DFT results

Task: estimate the GGA-PBE result for Al4RhSrSi2 (P4/mmm, #123) (no spin).
Answer: ΔHf -0.53 eV atom⁻¹

Task: estimate the r²SCAN+U result for CrFe2O3F3 (P-3, #147).
Answer: volume 11.5 Å³/atom

Q: What does r²SCAN give for Li3MgTaO5 (P-1)?
A: The volume is 9.4 Å³/atom.

Task: estimate the r²SCAN+rVV10 result for PdCl2 (Cccm).
Answer: theoretical density 4.47 g/cm3, energy relative to competing phases 85 meV per atom and cohesive energy per atom 2.98 eV atom⁻¹
Experimentally, PdCl2 (orthorhombic, Pnnm) has a density of 4 g/cm³ (291 K). Experimentally, PdCl2 (phase not stated) has a cohesive energy of 2.83 eV per atom (heats of formation).

Task: estimate the r²SCAN result for SnLaLi (P6_3/mmc, #194).
Answer: magnetization M 0.00 μB/atom

Q: What does an optimally tuned hybrid with spin-orbit coupling give for defect chalcopyrite CdGa2Te4 (I-4)?
A: The calculated Eg is 1.94 eV.

Q: What does r²SCAN give for zinc-blende GeC (F-43m)?
A: The bulk modulus B is 190 GPa.

Task: estimate the r²SCAN result for Sn2Ba2NaAs4 (C2/m, #12).
Answer: volume 31.2 Å³/atom